Simulation summary

Calculations on AgI3O8 (space group Pnc2) with r2SCAN shifted to the HSE06 gap yield a refractive index at long wavelengths of 2.05, an electronic permittivity of 4.22, a refractive index at 589 nm of 2.12, a birefringence at long wavelengths of 0.173, a birefringence at 589 nm of 0.194 and a Abbe number of 21. Calculations on K2InBiO (space group P21/m) with r2SCAN+rVV10 shifted to the HSE06 gap yield a refractive index at long wavelengths of 2.83, an electronic permittivity of 8.01, a refractive index at 589 nm of 2.88, a birefringence at long wavelengths of 0.975, a birefringence at 589 nm of 0.586 and an onset of direct absorption at 1 per μm of 0.79 eV. Calculations on LuSeAt (space group Pmmn) with r2SCAN shifted to the HSE06 gap+SOC yield a refractive index at long wavelengths of 2.42, an electronic permittivity of 5.88, a refractive index at 589 nm of 2.65, a birefringence at long wavelengths of 0.146, a birefringence at 589 nm of 0.251 and an onset of direct absorption at 1 per μm of 2.56 eV. Calculations on KSb(PO4)2 (space group R-3) with r2SCAN shifted to the HSE06 gap yield a refractive index at long wavelengths of 1.62, an electronic permittivity of 2.63, a refractive index at 589 nm of 1.64, a birefringence at long wavelengths of 0.048, a birefringence at 589 nm of 0.054 and a Abbe number of 54.